Compound, Symmetry, Functional, Density of states at the Fermi level [per eV per atom]
Ti4Ni2P3, Amm2, r2SCAN meta-GGA, 0.55
Y4Ge3Si, Pmm2, r2SCAN meta-GGA, 0.44
NiRuPt6, "C2/m, No. 12", r2SCAN meta-GGA, 1.07
Co2PdSe4, "C2/m, No. 12", r2SCAN meta-GGA, 0.51
LiNbPt6, "P4/mmm, No. 123", r2SCAN meta-GGA, 0.66
TaNbGe, "Fmmm, No. 69", r2SCAN meta-GGA, 0.63
Sr3Pd8Pt, "R-3m, No. 166", r2SCAN meta-GGA, 0.73
KCaPu2Br8, "P2/m, No. 10", r2SCAN+U, 0.46
NdCo2P2, "I4/mmm, No. 139", r2SCAN meta-GGA, 0.37
Ba3Cu6Ga5, "Immm, No. 71", r2SCAN meta-GGA, 0.56
Ba4BiP2, I-42d, r2SCAN+rVV10, 0.95
LaMg4Ni, "Pmma, No. 51", r2SCAN meta-GGA, 0.68